Computed values

- LaPTe [Cmmm]: hybrid DFT (HSE06) E$_f$ -1.43 eV atom⁻¹
- NaCa2Al6 [P-3m1]: DFT (r2SCAN) E$_f$ -0.23 eV atom⁻¹
- A15 Ta, no spin: DFT (PBE) E$_f$ 0.03 eV atom⁻¹
- MnCr3Te6 [R-3]: DFT (PBE) E$_f$ -0.19 eV atom⁻¹